Computed values

MnMg5Sb4 (space group P3m1) was studied in r2SCAN+rVV10 and PBEsol+U, where its largest shear thickness coupling k2 equals 0.3 %, its largest clamped film e31f equals 0.18 C/m² and its largest harvesting figure equals 0.14 GPa.
Ba3Y4O9 (space group R32) was studied in r²SCAN, where its largest shear thickness coupling k2 equals 0.1 %, its largest clamped film e31f equals 0.24 C/m² and its largest harvesting figure equals 0.3 GPa.
Within r2SCAN+rVV10 and r2SCAN, GaZn2AgTe4 (space group I-42m) is found to have a largest shear thickness coupling k2 of 0.1 %, a largest clamped film e31f of 0.07 C/m² and a largest harvesting figure of 0.05 GPa.
Within r2SCAN+U and HSE06, Sr3Co2TaO9 (space group C2) is found to have a largest shear thickness coupling k2 of 17.8 %, a largest clamped film e31f of 4.32 C/m² and a largest harvesting figure of 33.4 GPa.
SrNbVO6 (space group P3) was studied in r²SCAN, where its largest shear thickness coupling k2 equals 2.2 %, its largest clamped film e31f equals 0.64 C/m² and its largest harvesting figure equals 1.7 GPa.
Within r2SCAN+U and HSE06, Ca6Ni5O15 (space group P21) is found to have a largest shear thickness coupling k2 of 0.5 %, a largest clamped film e31f of 0.26 C/m² and a largest harvesting figure of 0.64 GPa.
Within r2SCAN+rVV10 and r2SCAN, ordered Sn0.5Ge0.5Se (space group Pmc2_1) is found to have a largest shear thickness coupling k2 of 1.1 %, a largest clamped film e31f of 0.24 C/m² and a largest harvesting figure of 0.22 GPa.
ordered BeTe0.6Se0.4 (space group I-4m2) was studied in r²SCAN, where its largest shear thickness coupling k2 equals 1.8 %, its largest clamped film e31f equals 0.28 C/m² and its largest harvesting figure equals 1.1 GPa.
Within r2SCAN+U and HSE06, CrMn3MgO8 (space group Cm) is found to have a largest shear thickness coupling k2 of 0.5 %, a largest clamped film e31f of 0.29 C/m² and a largest harvesting figure of 1.0 GPa.
Within r2SCAN+rVV10 and r2SCAN, ZnBaOTe (space group P6_3mc) is found to have a largest shear thickness coupling k2 of 2.6 %, a largest clamped film e31f of 0.34 C/m² and a largest harvesting figure of 1.4 GPa.
Within r2SCAN+rVV10 and r2SCAN, ordered Mg0.8Zn0.2Se (space group R3m) is found to have a largest shear thickness coupling k2 of 2.3 %, a largest clamped film e31f of 0.23 C/m² and a largest harvesting figure of 0.8 GPa.
Within r2SCAN+rVV10 and r2SCAN, CdCa2As2 (space group Cmc2_1) is found to have a largest shear thickness coupling k2 of 12.5 %, a largest clamped film e31f of 1.10 C/m² and a largest harvesting figure of 7.0 GPa.
InCo2Nb2Sb (space group I-42d) was studied in r²SCAN, where its largest shear thickness coupling k2 equals 9.8 %, its largest clamped film e31f equals 2.02 C/m² and its largest harvesting figure equals 12.4 GPa.
Within r²SCAN, BiCa4PO (space group I4mm) is found to have a largest shear thickness coupling k2 of 1.1 %, a largest clamped film e31f of 0.26 C/m² and a largest harvesting figure of 0.38 GPa.
Ag2GeS3 (space group Cc) was studied in r²SCAN, where its largest shear thickness coupling k2 equals 9.1 %, its largest clamped film e31f equals 0.51 C/m² and its largest harvesting figure equals 2.8 GPa.
Within r2SCAN+rVV10 and r2SCAN, Sr2Ca2BiSbO (space group I4mm) is found to have a largest shear thickness coupling k2 of 0.5 %, a largest clamped film e31f of 0.14 C/m² and a largest harvesting figure of 0.11 GPa.